Relaxed structures from a DFT study of interstitial H at the coincidence interface of IrAl(110) with O-terminated α-quartz SiO2(0001)

They can include metastable forms and reference structures, such as a clean host or a free molecule. Learned potentials proposed many of the starting structures, and made any amorphous part.

A periodic cell (Al63HIr63O72Si30), relaxed in r2SCAN with the first 38 atoms held:
229
Lattice="0 8.4671 0 -14.9678 0 0 -0.5509 -0.9643 24.3807" pbc="T T T"
Al -13.237 5.798 0.03
Ir -11.654 3.869 0.143
Al -4.306 5.952 0.079
Ir -8.662 8.091 0.149
Ir -5.742 3.913 0.219
Ir -14.893 3.962 0.206
Ir -8.649 4.043 0.19
Ir -2.746 4.045 0.237
Ir -14.695 8.234 0.212
Ir -11.917 8.236 0.198
Ir -2.844 8.154 0.217
Ir -5.69 8.269 0.213
Si -12.215 1.579 21.498
Si -9.733 5.807 21.552
Si -14.733 5.739 21.717
Si -7.29 1.727 21.75
Si -2.18 1.705 21.793
Si -4.706 5.992 21.775
O -13.592 0.952 21.983
O -0.994 4.904 22.312
O -10.976 5.304 22.412
O -5.91 1.82 22.624
O -8.476 5.984 22.592
O -3.346 6.146 22.655
O -8.473 1.477 22.832
O -11.264 1.665 22.831
O -3.3 1.253 22.92
O -0.937 1.65 22.893
O -5.817 5.534 22.92
O -13.713 5.913 22.992
Al -14.182 0.908 23.604
Al -2.096 5.154 23.636
Al -4.886 0.878 23.799
Al -7.585 5.045 23.811
Al -10.874 5.057 24.145
Al -10.785 0.637 24.218
Al -1.925 0.715 24.338
Al -7.863 0.76 24.372
Al -13.238 3.767 2.089
Al -10.239 3.794 2.135
Al -10.267 8.018 2.075
Al -1.268 8.023 2.146
Ir -14.769 1.716 2.197
Ir -11.744 1.674 2.18
Ir -8.777 1.666 2.151
Ir -5.779 1.691 2.213
Ir -2.785 1.68 2.188
Al -7.263 3.805 2.173
Al -4.269 3.783 2.194
Al -1.299 3.817 2.225
Ir -14.745 5.909 2.183
Ir -11.762 5.905 2.153
Ir -8.78 5.919 2.181
Ir -5.783 5.917 2.196
Ir -2.77 5.941 2.235
Al -13.277 8.045 2.213
Al -7.261 8.012 2.169
Al -4.278 8.045 2.224
Al -13.254 1.694 4.247
Al -10.284 1.684 4.232
Al -13.269 5.921 4.235
Al -10.259 5.921 4.235
Al -7.274 1.684 4.251
Al -4.275 1.69 4.27
Al -1.287 1.693 4.252
Ir -14.748 3.8 4.301
Ir -11.765 3.808 4.269
Ir -8.771 3.784 4.277
Ir -5.78 3.804 4.302
Ir -2.786 3.808 4.308
Al -7.289 5.925 4.251
Al -4.28 5.929 4.263
Al -1.271 5.933 4.274
Ir -14.762 8.048 4.301
Ir -11.761 8.02 4.276
Ir -8.782 8.042 4.277
Ir -5.781 8.032 4.304
Ir -2.772 8.04 4.318
Ir -14.76 1.682 6.384
Ir -11.767 1.683 6.353
Ir -8.782 1.687 6.356
Ir -5.773 1.672 6.369
Ir -2.778 1.692 6.372
Al -13.273 3.804 6.415
Al -10.273 3.801 6.398
Al -7.256 3.803 6.413
Al -4.294 3.806 6.413
Al -1.269 3.805 6.422
Ir -14.757 5.931 6.376
Ir -11.772 5.917 6.351
Ir -8.77 5.911 6.351
Ir -5.781 5.926 6.372
Ir -2.777 5.918 6.373
Al -13.264 8.041 6.435
Al -10.289 8.036 6.396
Al -7.283 8.035 6.413
Al -4.259 8.038 6.433
Al -1.287 8.045 6.462
Ir -11.752 3.806 8.435
Ir -8.764 3.814 8.444
Ir -2.797 3.827 8.433
Al -10.259 5.936 8.449
Ir -8.79 8.048 8.431
Al -13.252 1.713 8.501
Al -10.305 1.683 8.519
Al -7.272 1.707 8.463
Al -4.252 1.686 8.524
Al -1.298 1.692 8.549
Ir -14.781 3.823 8.48
Ir -5.747 3.808 8.471
Al -13.298 5.917 8.508
Al -7.266 5.908 8.532
Al -4.276 5.944 8.505
Al -1.292 5.952 8.54
Ir -11.771 8.045 8.484
Ir -5.797 8.033 8.469
Ir -14.733 8.052 8.516
Ir -2.786 8.055 8.493
Ir -11.765 5.832 10.443
Ir -14.735 1.747 10.504
Ir -8.792 1.691 10.488
Ir -5.77 1.665 10.483
Ir -8.781 5.966 10.526
Al -7.321 -0.385 10.615
Ir -2.835 1.482 10.645
Ir -11.764 1.744 10.569
Al -10.247 3.839 10.629
Ir -14.784 5.867 10.551
Ir -5.774 5.873 10.555
Ir -2.809 6.133 10.578
Ir -4.096 3.817 10.91
Ir -1.436 3.79 10.875
Ir -13.291 8.028 11.034
Al -7.234 3.637 11.141
Al -13.29 3.761 11.183
Al -10.481 7.905 11.155
Al -4.506 7.92 11.322
Al -0.995 -0.373 11.362
H -13.307 0.17 12.477
Al -7.267 5.894 12.531
Al -10.024 1.672 12.578
Al -4.576 1.807 12.607
Al -12.806 6.093 12.632
Al -2.157 5.165 12.814
Al -1.089 2.24 12.875
O -10.346 -0.049 13.017
O -7.531 4.164 12.998
O -13.155 4.314 13
O -4.842 0.004 13.102
O -1.118 0.311 13.127
O -2.242 3.658 13.826
O -9.502 2.595 13.92
O -2.037 6.484 13.95
O -6.854 6.86 13.862
O -14.746 2.477 13.995
O -12.036 6.636 14.068
O -4.526 2.457 14.187
Si -8.423 3.7 14.328
Si -5.819 -0.499 14.355
Si -13.749 3.64 14.407
Si -11.084 7.868 14.405
Si -1.373 7.844 14.48
O -6.666 0.752 14.911
Si -3.503 3.463 14.87
O -9.162 5.027 14.877
O -11.907 0.649 15.005
O -14.508 4.882 15.105
O -4.239 4.865 15.175
O -2.254 0.393 15.39
O -12.578 3.12 15.405
O -15.05 7.419 15.397
O -9.918 7.459 15.449
O -7.386 3.201 15.462
O -4.896 7.39 15.546
Si -6.912 1.8 16.113
Si -9.446 6.055 16.096
Si -12.06 1.774 16.153
O -2.823 2.884 16.206
Si -14.565 6.074 16.186
Si -4.475 6.023 16.28
Si -2.223 1.442 16.619
O -10.629 2.014 16.862
O -13.122 6.316 16.858
O -8.093 6.294 16.94
O -5.557 2.018 16.969
O -8.08 1.258 17.085
O -0.731 1.678 17.141
O -10.606 5.487 17.067
O -3.106 6.295 17.07
O -13.113 1.276 17.283
O -5.595 5.574 17.352
O -0.62 5.614 17.361
O -3.215 0.919 17.776
Si -9.484 1.444 17.854
Si -11.989 5.747 17.864
Si -7.051 5.72 18.024
Si -14.464 1.443 18.145
Si -2.018 5.8 18.139
Si -4.667 1.485 18.205
O -9.878 0.004 18.469
O -12.434 4.341 18.524
O -7.506 4.268 18.555
O -5.415 0.239 18.873
O -2.511 4.443 18.875
O -14.785 0.113 19.011
O -11.804 6.827 19.046
O -9.319 2.476 19.087
O -14.355 2.697 19.155
O -4.474 2.688 19.267
O -7.006 6.701 19.317
O -1.874 6.932 19.271
Si -10.804 -0.546 19.678
Si -8.439 3.656 19.724
Si -13.301 3.77 19.762
Si -6.228 -0.54 20.004
Si -0.908 -0.499 20.03
Si -3.513 3.78 19.95
O -11.602 0.69 20.305
O -9.393 4.779 20.347
O -14.103 4.988 20.443
O -1.887 0.638 20.646
O -4.482 4.88 20.638
O -7.242 0.466 20.737
O -12.378 3.066 20.875
O -7.491 3.087 20.913
O -9.94 7.252 20.856
O -2.628 3.074 21.113
O -5.168 7.377 21.11
O -15.153 7.22 21.248

A periodic cell (Al63HIr63O72Si30), relaxed in r2SCAN with the first 38 atoms held:
229
Lattice="0 8.4671 0 -14.9678 0 0 -0.5509 -0.9643 24.3807" pbc="T T T"
Al -13.237 5.798 0.03
Ir -11.654 3.869 0.143
Al -4.306 5.952 0.079
Ir -8.662 8.091 0.149
Ir -5.742 3.913 0.219
Ir -14.893 3.962 0.206
Ir -8.649 4.043 0.19
Ir -2.746 4.045 0.237
Ir -14.695 8.234 0.212
Ir -11.917 8.236 0.198
Ir -2.844 8.154 0.217
Ir -5.69 8.269 0.213
Si -12.215 1.579 21.498
Si -9.733 5.807 21.552
Si -14.733 5.739 21.717
Si -7.29 1.727 21.75
Si -2.18 1.705 21.793
Si -4.706 5.992 21.775
O -13.592 0.952 21.983
O -0.994 4.904 22.312
O -10.976 5.304 22.412
O -5.91 1.82 22.624
O -8.476 5.984 22.592
O -3.346 6.146 22.655
O -8.473 1.477 22.832
O -11.264 1.665 22.831
O -3.3 1.253 22.92
O -0.937 1.65 22.893
O -5.817 5.534 22.92
O -13.713 5.913 22.992
Al -14.182 0.908 23.604
Al -2.096 5.154 23.636
Al -4.886 0.878 23.799
Al -7.585 5.045 23.811
Al -10.874 5.057 24.145
Al -10.785 0.637 24.218
Al -1.925 0.715 24.338
Al -7.863 0.76 24.372
Al -13.237 3.767 2.09
Al -10.239 3.794 2.136
Al -10.267 8.018 2.077
Al -1.268 8.022 2.145
Ir -14.768 1.716 2.197
Ir -11.742 1.674 2.182
Ir -8.777 1.665 2.154
Ir -5.781 1.69 2.213
Ir -2.785 1.68 2.187
Al -7.264 3.804 2.173
Al -4.27 3.782 2.193
Al -1.299 3.816 2.225
Ir -14.744 5.908 2.184
Ir -11.762 5.905 2.154
Ir -8.78 5.919 2.183
Ir -5.784 5.917 2.195
Ir -2.77 5.94 2.234
Al -13.276 8.044 2.213
Al -7.262 8.012 2.169
Al -4.279 8.045 2.223
Al -13.253 1.694 4.247
Al -10.282 1.683 4.237
Al -1.287 1.692 4.25
Al -13.267 5.92 4.237
Al -10.261 5.921 4.235
Al -7.289 5.924 4.25
Al -7.276 1.682 4.253
Al -4.277 1.688 4.268
Ir -14.748 3.8 4.302
Ir -11.765 3.808 4.271
Ir -8.77 3.782 4.282
Ir -5.781 3.803 4.302
Ir -2.787 3.807 4.306
Al -4.282 5.928 4.26
Al -1.272 5.932 4.271
Ir -14.762 8.048 4.301
Ir -11.761 8.019 4.279
Ir -8.782 8.041 4.282
Ir -5.783 8.03 4.304
Ir -2.772 8.039 4.315
Ir -8.77 5.909 6.35
Ir -14.76 1.679 6.385
Ir -11.766 1.681 6.353
Ir -8.78 1.686 6.374
Ir -5.774 1.671 6.369
Ir -2.778 1.69 6.368
Al -13.276 3.804 6.414
Al -10.271 3.801 6.4
Al -7.255 3.803 6.417
Al -4.295 3.804 6.411
Al -1.27 3.804 6.42
Ir -14.762 5.932 6.374
Ir -11.77 5.918 6.355
Ir -5.782 5.924 6.369
Ir -2.778 5.916 6.37
Al -13.263 8.039 6.432
Al -10.285 8.037 6.401
Al -7.283 8.033 6.416
Al -4.261 8.036 6.427
Al -1.292 8.044 6.459
Ir -11.753 3.81 8.426
Ir -2.798 3.824 8.431
Al -13.25 1.723 8.499
Al -10.303 1.685 8.515
Al -7.27 1.706 8.469
Al -4.25 1.684 8.517
Al -1.305 1.695 8.54
Ir -14.79 3.827 8.486
Ir -8.76 3.836 8.461
Ir -5.744 3.806 8.473
Al -13.314 5.911 8.499
Al -10.26 5.935 8.467
Al -7.26 5.906 8.536
Al -4.274 5.94 8.498
Al -1.299 5.95 8.544
Ir -14.734 8.05 8.521
Ir -11.773 8.046 8.489
Ir -8.785 8.017 8.45
Ir -5.792 8.027 8.466
Ir -2.791 8.051 8.487
Ir -11.809 5.824 10.43
Ir -5.752 1.645 10.481
Ir -14.741 1.731 10.507
Ir -8.796 1.701 10.489
Al -7.307 -0.374 10.609
Ir -2.831 1.478 10.64
Ir -11.763 1.765 10.581
Al -10.248 3.848 10.611
Ir -14.791 5.885 10.579
Ir -5.779 5.868 10.557
Ir -8.831 6.014 10.623
Ir -2.82 6.122 10.58
Ir -13.283 -0.41 10.885
Ir -4.096 3.808 10.916
Ir -1.443 3.78 10.885
Al -10.528 7.94 11.126
Al -7.184 3.602 11.152
Al -13.315 3.749 11.203
Al -4.506 7.909 11.338
Al -1.029 -0.379 11.357
H -9.144 5.921 12.212
Al -10.039 1.679 12.576
Al -4.571 1.806 12.61
Al -7.164 5.846 12.559
Al -12.886 6.079 12.59
Al -2.126 5.178 12.817
Al -1.069 2.232 12.879
O -10.393 -0.041 12.996
O -7.464 4.117 13.013
O -13.157 4.296 13.012
O -4.829 0.005 13.113
O -1.091 0.303 13.123
O -2.232 3.674 13.829
O -9.475 2.579 13.916
O -6.829 6.852 13.879
O -14.748 2.471 14.021
O -2.036 6.494 13.959
O -12.151 6.701 14.012
O -4.515 2.464 14.186
Si -8.394 3.68 14.327
Si -5.803 -0.497 14.368
Si -13.754 3.639 14.424
Si -11.141 7.878 14.38
Si -1.363 7.851 14.485
O -6.66 0.752 14.916
Si -3.496 3.476 14.867
O -9.146 5.011 14.854
O -11.916 0.672 15.008
O -14.519 4.887 15.107
O -4.244 4.872 15.173
O -2.244 0.416 15.378
O -12.581 3.137 15.43
O -15.052 7.425 15.415
O -9.977 7.416 15.406
O -7.38 3.197 15.486
O -4.878 7.405 15.561
Si -6.905 1.792 16.125
Si -9.46 6.037 16.07
Si -12.059 1.786 16.166
O -2.819 2.898 16.208
Si -14.564 6.076 16.191
Si -4.474 6.026 16.284
Si -2.214 1.457 16.615
O -10.62 2.018 16.864
O -13.115 6.31 16.851
O -8.112 6.298 16.921
O -5.549 2.011 16.976
O -8.075 1.244 17.092
O -0.722 1.69 17.138
O -10.608 5.458 17.051
O -3.106 6.284 17.078
O -13.104 1.281 17.299
O -5.609 5.584 17.341
O -0.613 5.616 17.373
O -3.201 0.923 17.773
Si -9.48 1.443 17.858
Si -11.984 5.734 17.857
Si -7.067 5.731 18.009
Si -14.464 1.446 18.15
Si -2.014 5.796 18.146
Si -4.654 1.481 18.209
O -9.881 0.004 18.468
O -12.437 4.334 18.521
O -7.515 4.279 18.55
O -5.399 0.234 18.876
O -2.503 4.437 18.881
O -14.791 0.111 19.007
O -11.792 6.815 19.037
O -9.312 2.474 19.09
O -14.359 2.695 19.167
O -4.467 2.684 19.271
O -7.02 6.717 19.299
O -1.878 6.929 19.277
Si -10.805 -0.55 19.677
Si -8.437 3.659 19.724
Si -13.302 3.768 19.764
Si -6.231 -0.539 19.999
Si -0.91 -0.5 20.03
Si -3.509 3.779 19.954
O -11.608 0.683 20.304
O -9.394 4.778 20.348
O -14.1 4.989 20.444
O -1.889 0.639 20.646
O -4.481 4.88 20.637
O -7.241 0.471 20.732
O -12.374 3.066 20.875
O -7.488 3.089 20.912
O -9.94 7.252 20.856
O -2.627 3.076 21.119
O -5.178 7.372 21.108
O -15.152 7.22 21.247

A periodic cell (Al63HIr63O72Si30), relaxed in r2SCAN with the first 38 atoms held:
229
Lattice="0 8.4671 0 -14.9678 0 0 -0.5509 -0.9643 24.3807" pbc="T T T"
Al -13.237 5.798 0.03
Ir -11.654 3.869 0.143
Al -4.306 5.952 0.079
Ir -8.662 8.091 0.149
Ir -5.742 3.913 0.219
Ir -14.893 3.962 0.206
Ir -8.649 4.043 0.19
Ir -2.746 4.045 0.237
Ir -14.695 8.234 0.212
Ir -11.917 8.236 0.198
Ir -2.844 8.154 0.217
Ir -5.69 8.269 0.213
Si -12.215 1.579 21.498
Si -9.733 5.807 21.552
Si -14.733 5.739 21.717
Si -7.29 1.727 21.75
Si -2.18 1.705 21.793
Si -4.706 5.992 21.775
O -13.592 0.952 21.983
O -0.994 4.904 22.312
O -10.976 5.304 22.412
O -5.91 1.82 22.624
O -8.476 5.984 22.592
O -3.346 6.146 22.655
O -8.473 1.477 22.832
O -11.264 1.665 22.831
O -3.3 1.253 22.92
O -0.937 1.65 22.893
O -5.817 5.534 22.92
O -13.713 5.913 22.992
Al -14.182 0.908 23.604
Al -2.096 5.154 23.636
Al -4.886 0.878 23.799
Al -7.585 5.045 23.811
Al -10.874 5.057 24.145
Al -10.785 0.637 24.218
Al -1.925 0.715 24.338
Al -7.863 0.76 24.372
Al -13.238 3.768 2.09
Al -10.238 3.795 2.135
Al -10.266 8.019 2.075
Al -1.268 8.025 2.146
Ir -14.768 1.718 2.198
Ir -11.742 1.676 2.18
Ir -8.775 1.667 2.151
Ir -5.778 1.692 2.214
Ir -2.784 1.682 2.188
Al -7.262 3.806 2.174
Al -4.268 3.784 2.195
Al -1.299 3.819 2.226
Ir -14.745 5.911 2.184
Ir -11.761 5.906 2.153
Ir -8.778 5.92 2.18
Ir -5.781 5.918 2.197
Ir -2.769 5.942 2.236
Al -13.277 8.047 2.213
Al -7.259 8.013 2.168
Al -4.277 8.047 2.224
Al -13.254 1.697 4.246
Al -10.281 1.686 4.232
Al -13.269 5.923 4.234
Al -10.257 5.923 4.232
Al -7.272 1.685 4.252
Al -4.274 1.692 4.272
Al -1.287 1.696 4.252
Ir -14.748 3.803 4.304
Ir -11.765 3.81 4.27
Ir -8.767 3.787 4.278
Ir -5.778 3.805 4.308
Ir -2.785 3.811 4.311
Al -7.285 5.927 4.25
Al -4.279 5.931 4.264
Al -1.271 5.936 4.275
Ir -11.76 8.022 4.275
Ir -8.779 8.044 4.276
Ir -5.779 8.033 4.306
Ir -2.771 8.043 4.318
Ir -14.762 8.051 4.302
Ir -8.765 5.911 6.346
Ir -14.76 1.684 6.387
Ir -11.766 1.684 6.351
Ir -8.778 1.691 6.356
Ir -5.771 1.671 6.378
Ir -2.779 1.695 6.373
Al -13.273 3.808 6.416
Al -10.272 3.803 6.393
Al -7.25 3.804 6.42
Al -4.29 3.809 6.424
Al -1.27 3.809 6.426
Ir -14.755 5.936 6.377
Ir -11.769 5.922 6.35
Ir -5.779 5.93 6.376
Ir -2.777 5.923 6.374
Al -13.263 8.042 6.432
Al -10.282 8.041 6.389
Al -7.279 8.038 6.416
Al -4.259 8.04 6.437
Al -1.291 8.049 6.462
Ir -11.75 3.81 8.433
Ir -8.765 3.812 8.444
Ir -2.784 3.834 8.439
Al -10.251 5.935 8.435
Ir -8.788 8.048 8.428
Al -13.249 1.726 8.496
Al -10.306 1.689 8.505
Al -7.27 1.711 8.476
Al -4.251 1.698 8.525
Al -1.303 1.701 8.544
Ir -14.778 3.832 8.488
Ir -5.748 3.822 8.479
Al -13.294 5.913 8.516
Al -7.269 5.908 8.53
Al -4.268 5.941 8.517
Al -1.286 5.953 8.533
Ir -11.768 8.044 8.483
Ir -5.796 8.03 8.487
Ir -14.729 8.051 8.522
Ir -2.789 8.058 8.494
Ir -11.738 5.844 10.439
Ir -14.732 1.727 10.506
Ir -8.821 1.674 10.488
Ir -5.761 1.692 10.493
Ir -8.782 5.96 10.527
Al -7.322 -0.369 10.615
Ir -2.839 1.498 10.637
Ir -11.762 1.746 10.576
Al -10.248 3.842 10.632
Ir -14.776 5.892 10.58
Ir -5.763 5.924 10.579
Ir -2.77 6.126 10.566
Ir -13.259 -0.41 10.866
Ir -1.402 3.785 10.901
Ir -4.057 3.806 11.002
Al -7.328 3.638 11.104
Al -13.293 3.756 11.172
Al -10.437 7.91 11.154
Al -4.472 7.958 11.305
Al -1.021 -0.372 11.356
H -5.104 4.909 11.896
Al -7.349 5.911 12.537
Al -10.02 1.674 12.588
Al -4.566 1.825 12.634
Al -12.874 6.081 12.577
Al -2.125 5.154 12.826
Al -1.07 2.242 12.892
O -10.377 -0.042 13.014
O -7.526 4.16 12.984
O -13.132 4.295 12.99
O -4.841 0.013 13.09
O -1.096 0.307 13.122
O -9.492 2.588 13.931
O -2.218 3.653 13.852
O -2.045 6.49 13.948
O -6.859 6.866 13.85
O -14.725 2.469 14.008
O -12.16 6.713 14.006
O -4.501 2.432 14.23
Si -5.818 -0.498 14.342
Si -8.41 3.696 14.321
Si -13.736 3.644 14.404
Si -11.148 7.882 14.386
Si -1.372 7.847 14.479
O -6.664 0.752 14.906
Si -3.485 3.459 14.89
O -9.153 5.027 14.858
O -11.923 0.681 15.004
O -14.508 4.894 15.076
O -4.233 4.859 15.179
O -2.25 0.411 15.376
O -12.572 3.15 15.424
O -15.058 7.423 15.405
O -9.995 7.423 15.424
O -7.371 3.205 15.455
O -4.889 7.387 15.525
Si -6.906 1.8 16.108
Si -9.468 6.044 16.081
Si -12.059 1.796 16.162
O -2.806 2.895 16.235
Si -14.567 6.071 16.175
Si -4.478 6.025 16.273
Si -2.218 1.441 16.623
O -13.123 6.305 16.848
O -10.622 2.024 16.862
O -8.119 6.306 16.927
O -5.555 2.017 16.97
O -8.079 1.261 17.075
O -0.726 1.659 17.148
O -10.613 5.456 17.057
O -3.116 6.295 17.074
O -13.104 1.293 17.295
O -5.615 5.59 17.333
O -0.625 5.602 17.345
O -3.217 0.906 17.77
Si -9.479 1.448 17.852
Si -11.991 5.737 17.857
Si -7.069 5.734 18.009
Si -2.015 5.801 18.133
Si -14.459 1.444 18.154
Si -4.663 1.484 18.204
O -9.877 0.008 18.465
O -12.438 4.337 18.524
O -7.516 4.28 18.546
O -5.416 0.244 18.876
O -2.505 4.45 18.882
O -14.765 0.115 19.025
O -11.797 6.825 19.03
O -9.311 2.475 19.087
O -14.364 2.702 19.162
O -4.463 2.689 19.26
O -7.019 6.714 19.302
O -1.859 6.94 19.256
Si -10.803 -0.546 19.672
Si -8.435 3.659 19.722
Si -13.305 3.77 19.764
Si -6.234 -0.539 20.001
Si -0.901 -0.496 20.031
Si -3.508 3.782 19.951
O -11.604 0.687 20.304
O -9.392 4.776 20.35
O -14.101 4.993 20.442
O -1.885 0.639 20.644
O -4.482 4.878 20.639
O -7.245 0.465 20.739
O -12.379 3.066 20.875
O -7.485 3.086 20.908
O -9.942 7.249 20.851
O -2.627 3.074 21.114
O -5.174 7.372 21.105
O -15.157 7.22 21.253

A periodic cell (Al63HIr63O72Si30), relaxed in r2SCAN with the first 38 atoms held:
229
Lattice="0 8.4671 0 -14.9678 0 0 -0.5509 -0.9643 24.3807" pbc="T T T"
Al -13.237 5.798 0.03
Ir -11.654 3.869 0.143
Al -4.306 5.952 0.079
Ir -8.662 8.091 0.149
Ir -5.742 3.913 0.219
Ir -14.893 3.962 0.206
Ir -8.649 4.043 0.19
Ir -2.746 4.045 0.237
Ir -14.695 8.234 0.212
Ir -11.917 8.236 0.198
Ir -2.844 8.154 0.217
Ir -5.69 8.269 0.213
Si -12.215 1.579 21.498
Si -9.733 5.807 21.552
Si -14.733 5.739 21.717
Si -7.29 1.727 21.75
Si -2.18 1.705 21.793
Si -4.706 5.992 21.775
O -13.592 0.952 21.983
O -0.994 4.904 22.312
O -10.976 5.304 22.412
O -5.91 1.82 22.624
O -8.476 5.984 22.592
O -3.346 6.146 22.655
O -8.473 1.477 22.832
O -11.264 1.665 22.831
O -3.3 1.253 22.92
O -0.937 1.65 22.893
O -5.817 5.534 22.92
O -13.713 5.913 22.992
Al -14.182 0.908 23.604
Al -2.096 5.154 23.636
Al -4.886 0.878 23.799
Al -7.585 5.045 23.811
Al -10.874 5.057 24.145
Al -10.785 0.637 24.218
Al -1.925 0.715 24.338
Al -7.863 0.76 24.372
Ir -8.777 1.666 2.15
Al -13.237 3.766 2.091
Al -10.24 3.793 2.136
Al -10.267 8.017 2.076
Al -1.266 8.022 2.147
Ir -14.766 1.715 2.2
Ir -11.744 1.674 2.183
Ir -5.778 1.691 2.211
Ir -2.782 1.68 2.188
Al -7.263 3.804 2.173
Al -4.267 3.783 2.193
Al -1.297 3.816 2.226
Ir -14.743 5.907 2.187
Ir -11.761 5.903 2.157
Ir -8.78 5.918 2.181
Ir -5.782 5.916 2.195
Ir -2.767 5.94 2.235
Al -13.276 8.043 2.215
Al -7.261 8.011 2.167
Al -4.277 8.044 2.222
Al -10.282 1.683 4.232
Al -7.272 1.683 4.247
Al -13.266 5.919 4.24
Al -10.258 5.92 4.237
Al -7.288 5.925 4.249
Al -13.253 1.692 4.251
Al -4.273 1.688 4.267
Al -1.285 1.691 4.253
Ir -14.745 3.799 4.308
Ir -11.765 3.807 4.277
Ir -8.77 3.783 4.277
Ir -5.778 3.804 4.299
Ir -2.783 3.807 4.308
Al -4.279 5.929 4.259
Al -1.268 5.932 4.276
Ir -14.759 8.046 4.306
Ir -11.76 8.017 4.283
Ir -8.781 8.041 4.276
Ir -5.78 8.03 4.301
Ir -2.769 8.039 4.317
Ir -8.767 5.911 6.349
Ir -14.758 1.679 6.391
Ir -11.762 1.68 6.355
Ir -8.778 1.685 6.35
Ir -5.77 1.671 6.365
Ir -2.777 1.689 6.37
Al -13.272 3.801 6.426
Al -10.27 3.8 6.399
Al -7.252 3.803 6.408
Al -4.292 3.804 6.412
Al -1.268 3.804 6.425
Ir -14.754 5.93 6.383
Ir -11.769 5.916 6.369
Ir -5.778 5.925 6.369
Ir -2.776 5.916 6.371
Al -13.257 8.04 6.442
Al -10.285 8.035 6.4
Al -7.279 8.033 6.409
Al -4.259 8.037 6.429
Al -1.288 8.044 6.462
Ir -11.746 3.782 8.45
Ir -8.757 3.811 8.435
Ir -2.799 3.824 8.433
Ir -8.78 8.045 8.43
Al -13.256 1.721 8.512
Al -10.277 1.687 8.51
Al -7.268 1.705 8.457
Al -4.254 1.685 8.522
Al -1.31 1.697 8.542
Ir -14.783 3.822 8.495
Ir -5.746 3.805 8.468
Al -13.287 5.913 8.512
Al -10.252 5.935 8.452
Al -7.258 5.906 8.528
Al -4.276 5.941 8.506
Al -1.301 5.948 8.531
Ir -5.793 8.032 8.468
Ir -14.726 8.053 8.525
Ir -11.761 8.079 8.517
Ir -2.79 8.053 8.489
Ir -11.754 5.833 10.448
Ir -14.761 1.712 10.511
Ir -8.787 1.688 10.496
Ir -5.772 1.663 10.482
Ir -14.796 5.882 10.542
Ir -8.761 5.954 10.524
Al -7.318 -0.388 10.616
Ir -2.839 1.483 10.645
Al -10.215 3.851 10.623
Ir -5.77 5.871 10.558
Ir -2.806 6.126 10.58
Ir -11.793 1.785 10.653
Ir -4.103 3.817 10.921
Ir -1.442 3.784 10.892
Ir -13.324 8.024 10.911
Al -10.423 7.891 11.127
Al -7.231 3.631 11.16
Al -13.354 3.781 11.163
Al -4.503 7.917 11.324
Al -1.058 -0.382 11.37
H -12.054 1.745 12.253
Al -7.279 5.893 12.536
Al -9.965 1.632 12.591
Al -4.577 1.81 12.608
Al -12.846 6.084 12.597
Al -2.17 5.165 12.823
Al -1.103 2.24 12.888
O -10.328 -0.088 13.002
O -7.52 4.159 13.013
O -13.187 4.315 12.988
O -4.846 0.006 13.101
O -1.115 0.304 13.132
O -2.249 3.658 13.838
O -9.491 2.582 13.929
O -6.86 6.865 13.861
O -14.754 2.473 14.001
O -2.048 6.484 13.959
O -12.12 6.689 14.03
O -4.533 2.455 14.191
Si -8.418 3.694 14.336
Si -5.823 -0.497 14.354
Si -13.763 3.644 14.405
Si -11.109 7.869 14.382
Si -1.379 7.842 14.489
O -6.671 0.755 14.912
Si -3.514 3.462 14.877
O -9.17 5.016 14.877
O -11.892 0.679 14.974
O -14.523 4.883 15.108
O -4.251 4.865 15.178
O -2.26 0.401 15.388
O -12.581 3.134 15.396
O -15.061 7.42 15.412
O -9.967 7.431 15.44
O -7.385 3.203 15.476
O -4.898 7.393 15.544
Si -12.061 1.785 16.139
Si -6.915 1.797 16.118
Si -9.462 6.044 16.094
O -2.836 2.886 16.216
Si -14.572 6.073 16.191
Si -4.482 6.026 16.281
Si -2.229 1.445 16.622
O -10.635 2.02 16.861
O -13.124 6.31 16.855
O -8.11 6.298 16.935
O -5.561 2.012 16.975
O -8.088 1.253 17.084
O -0.736 1.686 17.139
O -10.612 5.468 17.072
O -3.113 6.293 17.072
O -13.119 1.276 17.26
O -5.608 5.583 17.349
O -0.624 5.612 17.369
O -3.216 0.915 17.78
Si -9.492 1.444 17.852
Si -11.995 5.74 17.865
Si -7.065 5.725 18.02
Si -14.465 1.439 18.135
Si -2.024 5.799 18.142
Si -4.668 1.48 18.21
O -9.888 0.004 18.464
O -12.443 4.336 18.523
O -7.516 4.271 18.55
O -5.417 0.233 18.873
O -2.518 4.44 18.875
O -14.789 0.106 18.996
O -11.808 6.822 19.045
O -9.322 2.474 19.087
O -14.35 2.684 19.156
O -4.477 2.682 19.272
O -7.019 6.704 19.314
O -1.881 6.93 19.276
Si -10.808 -0.549 19.677
Si -8.442 3.655 19.723
Si -13.305 3.764 19.763
Si -6.234 -0.543 20.004
Si -0.908 -0.5 20.025
Si -3.516 3.777 19.952
O -11.606 0.687 20.304
O -9.395 4.777 20.349
O -14.108 4.981 20.444
O -1.882 0.64 20.645
O -4.485 4.878 20.639
O -7.244 0.466 20.738
O -12.376 3.066 20.876
O -7.491 3.085 20.909
O -9.941 7.25 20.853
O -2.629 3.074 21.114
O -5.173 7.374 21.108
O -15.148 7.219 21.241
